Formula, Symmetry, Theory, Remark, Result
MgHgTe2, P-4m2, DFT-r2SCAN, -, shear modulus (Hill average) 13.65 GPa; Young's modulus (Hill average) 36.66 GPa; highest zone-centre vibration of the computed cell 253.9 cm⁻¹; energy of mixing from HgTe and MgTe in the F-43m structure 12.95 meV/atom; Poisson's ratio (Hill average) 0.342; longitudinal speed of sound in a polycrystal 3.145 km/s
MgHf3As4, "Pm-3m, cubic", DFT-HSE06, without LO-TO splitting, highest zone-center phonon frequency 255 cm-1